1. Y₂Si₂O(P₂O₇)₃ [R3̄c]: DFT-r2SCAN density 2.74 g/cm³, energy above competing phases 13 meV/atom, cohesive energy 5.93 eV/atom
2. Ca₂MgTl₃ [P4/mmm]: DFT-r2SCAN density 7.40 g/cm³, energy above competing phases 24 meV/atom, cohesive energy 2.39 eV/atom, states at Fermi level 0.46 per eV per atom
3. KCo₂As₂ [I4/mmm]: DFT-r2SCAN density 5.33 g/cm³, cohesive energy 3.58 eV/atom, states at Fermi level 0.358 per eV per atom
4. ThTiO4 [P21/c]: DFT-r2SCAN density 7.56 g/cm³, energy above competing phases 37 meV/atom, cohesive energy 7.39 eV/atom
5. NaPdSn [Pnma]: DFT-r2SCAN density 6.31 g/cm³, energy above competing phases 17 meV/atom, cohesive energy 3.23 eV/atom, states at Fermi level 0.44 per eV per atom
6. ScIr₃B₂ [P6/mmm]: DFT-r2SCAN density 13.85 g/cm³, energy above competing phases 58 meV/atom, cohesive energy 6.98 eV/atom, states at Fermi level 0.15 per eV per atom
7. KPt₂Ge₂ [I4/mmm]: DFT-PBE density 8.20 g/cm³, energy above competing phases 15 meV/atom, cohesive energy 4.32 eV/atom, states at Fermi level 0.57 per eV per atom
8. bismuth orthoborate (BiBO₃) [R3m]: DFT-r2SCAN density 7.20 g/cm³, energy above competing phases 44 meV/atom, cohesive energy 5.31 eV/atom
9. BeB₂S₄ [I4̄]: DFT-r2SCAN density 2.66 g/cm³, cohesive energy 4.67 eV/atom
10. LiHS [Ama2]: DFT-r2SCAN density 1.41 g/cm³, energy above competing phases -29 meV/atom, cohesive energy 3.16 eV/atom [experiment: LiHS (P42/mmc): density 1.38 g/cm³]
11. Hg₆TlIn₄ [P4/mmm]: DFT-r2SCAN density 10.39 g/cm³, energy above competing phases 56 meV/atom, cohesive energy 1.28 eV/atom, states at Fermi level 0.48 per eV per atom
12. Li₂HgAl [F4̄3m]: DFT-r2SCAN density 6.16 g/cm³, cohesive energy 2.12 eV/atom, states at Fermi level 0.23 per eV per atom
13. RbF₂ [I4/mmm]: DFT-r2SCAN density 3.46 g/cm³, energy above competing phases 36 meV/atom, cohesive energy 2.84 eV/atom
14. YCoSn [Pnma]: DFT-r2SCAN density 7.00 g/cm³, energy above competing phases 66 meV/atom, cohesive energy 4.54 eV/atom, states at Fermi level 0.53 per eV per atom
15. cubic CsClO4 [F-43m]: DFT-r2SCAN density 3.14 g/cm³, energy above competing phases 32 meV/atom, cohesive energy 2.96 eV/atom [experiment: CsClO4 (H0_2, Pnma): density 3.327 g/cm³]
16. defect chalcopyrite mercury thiogallate: DFT-r2SCAN density 4.85 g/cm³, energy above competing phases -28 meV/atom, cohesive energy 3.24 eV/atom [experiment: density 5.002 g/cm³ (chalcopyrite type, X-ray density)]
17. Sc₁₆O₂₁ [P1̄]: DFT-r2SCAN density 3.68 g/cm³, energy above competing phases 42 meV/atom, cohesive energy 6.96 eV/atom
18. Ca2TiO4 [Pnma]: DFT-r2SCAN density 3.08 g/cm³, energy above competing phases -4 meV/atom, cohesive energy 6.27 eV/atom
19. NaZn₄P₃ [R3̄m]: DFT-r2SCAN density 4.25 g/cm³, energy above competing phases -12 meV/atom, cohesive energy 2.53 eV/atom
20. silicon dioxide (SiO₂) [Cc]: r2SCAN+rVV10 density 2.31 g/cm³, energy above competing phases 23 meV/atom, cohesive energy 6.54 eV/atom [experiment: density 2.27 g/cm³ (tridymite (monoclinic)); SiO2 (phase not stated): cohesive energy 6.41 eV per atom]
21. YRhPdPb [F4̄3m]: DFT-r2SCAN density 10.83 g/cm³, energy above competing phases 61 meV/atom, cohesive energy 4.76 eV/atom, states at Fermi level 0.61 per eV per atom
22. alpha-TeI [P-1]: r2SCAN+D4 density 5.29 g/cm³, energy above competing phases 8 meV/atom [experiment: density 5.49 g/cm³ (α, single crystal, X-ray density, X-ray diffraction)]
23. Cs₂CoO₃ [Cmcm]: r2SCAN+U density 4.61 g/cm³, energy above competing phases 19 meV/atom
24. YGaO₃ [R3c]: DFT-r2SCAN density 6.13 g/cm³, energy above competing phases 83 meV/atom, cohesive energy 6.04 eV/atom
25. scandium(III) selenide (Sc₂Se₃) [C2/m]: DFT-r2SCAN density 4.49 g/cm³, energy above competing phases -98 meV/atom, cohesive energy 5.10 eV/atom [experiment: Sc2Se3 (Fddd): cohesive energy 4.91 eV per atom (heats of formation); Sc2Se3 (Sc2S3 type, orthorhombic, Fddd): density 4.55 g/cm³ (298 K)]
26. YRu₂Si₂ [I4/mmm]: DFT-r2SCAN density 6.97 g/cm³, energy above competing phases -170 meV/atom, cohesive energy 6.18 eV/atom, states at Fermi level 0.43 per eV per atom
27. PdCuAl2 [Fm-3m]: DFT-r2SCAN density 6.84 g/cm³, cohesive energy 4.36 eV/atom, states at Fermi level 0.197 per eV per atom
28. ordered W₀.₅Mo₀.₅Te₂ [P6̄m2]: rev-vdW-DF2 density 8.61 g/cm³, energy above competing phases 12 meV/atom
29. Li₂Pd₅Pb [P4/mmm]: DFT-r2SCAN density 10.47 g/cm³, energy above competing phases 61 meV/atom, cohesive energy 3.63 eV/atom, states at Fermi level 0.30 per eV per atom
30. lanthanum niobate (LaNbO₄) [Cmc2₁]: DFT-r2SCAN density 5.98 g/cm³, energy above competing phases 33 meV/atom, cohesive energy 7.01 eV/atom [experiment: LaNbO4 (monoclinic, C2/c): density 5.906 g/cm³ (powder, X-ray density, XRD unit cell)]
31. Ca₂HgN [Cmcm]: r2SCAN+rVV10 density 5.84 g/cm³, energy above competing phases -27 meV/atom, cohesive energy 3.35 eV/atom, states at Fermi level 0.41 per eV per atom
32. TlBa₂BiO₆ [Fm3̄m]: DFT-PBEsol density 8.27 g/cm³, states at Fermi level 0.13 per eV per atom